Calculated properties

Calculations on a sheet of WReMoS3Se3 with MACE-MPA-0 (machine-learned potential) yield an energy of mixing from WMo2S3Se3 and WRe2S3Se3 as such sheets of 6.277 meV/atom.